Simulation summary

| Compound | Case | Method | Remark | Energy relative to AcBbA BcCaB stacking [meV per unit cell] | Interlayer spacing between the facing atomic planes [Å] |
|---|---|---|---|---|---|
| bilayer of α-In2Se3-type Ga2Se3 (fourfold side down) on α-In2Se3-type Ga2Se3 (fourfold side up) midway between AcBbA BcCaB and AcBbA CaAbC stacking | bottom-up stacking notation, uppercase anions | rev-vdW-DF2 | not checked against measurements; sensitive to the choice of valence shells | 15.51 | 3.339 |
| bilayer of α-In2Se3-type Ga2S3 (fourfold side down) on α-In2Se3-type Ga2S3 (fourfold side up) in AcBbA AbBcA stacking | bottom-up stacking notation, uppercase anions | DFT-LDA | not checked against measurements | 55.07 | 3.764 |
| bilayer of α-In2Se3 (fourfold side down) on α-In2Se3 (fourfold side up) midway between AcBbA BcCaB and AcBbA CaAbC stacking | bottom-up stacking notation, uppercase anions | optB86b-vdW | not checked against measurements; a layer's own planes slip at some shifts, so it may keep its form only by symmetry; sensitive to the choice of valence shells | 20.89 | 3.167 |